a 5-atom Fe cluster on monolayer MoTe2, lowest heaped or upright form
functional: r2SCAN+rVV10
smallest Fe-Fe separation within the cluster: 2.31 angstrom
nearest-neighbour distance to surface Te: 2.51 angstrom
sum of the Bader charges of the cluster atoms: 0.69 e
Hirshfeld-partitioned net spin moment on the supported cluster: 15.9 μ_B
adhesion energy relative to the free cluster frozen in its supported geometry (positive = bound): 2.84 eV